Calculations on an O atom (bonded to 2 In and 2 Zn at 1.93 to 2.13 Å) in amorphous InGaZnO4 (cooled at 270 K/ps) (defect-free, quenched sample 7) with HSE06 on r2SCAN geometries (remark: such values missed their lab check; a learned potential made the glass) yield a ¹⁷O C_Q of 3.41 MHz.